First-principles data

r2SCAN ΔSCF on r2SCAN+rVV10 geometries predicts that a Cl atom (bonded to Al of the surface) of reacted HCl (split into Cl (on Al) and H (on O)) on clean surface of Al2O3 in the amorphous phase (coverage 0.90 per nm²) (remark: its lab check passed, but had no case like this; one small patch, and a learned potential made the glass; other products may be lower) has a core-level Cl 2p3/2 binding energy (from the vacuum level of the adsorbate-free surface, calibrated to one measured line) of 204.39 eV.
r2SCAN-D4//ωB97X-D3(BJ) predicts that the gas-phase dissociative ionization e⁻ + HNMe2 → NHMe + CH3⁺ + 2 e⁻ (parent molecule: dimethylamine) has a thermochemical threshold energy at 0 K of 13.20 eV.